According to r²SCAN, trigonal NiPd2 [#164] has a rigidity modulus of 69 GPa and a Young modulus of 184 GPa.
According to r²SCAN, tetragonal TiNbCrMnNi [#99] has a maximum local magnetic moment of 3.41 μ_B, a net magnetization of 0.06 T and an abs(P(E_F)) of 1 %.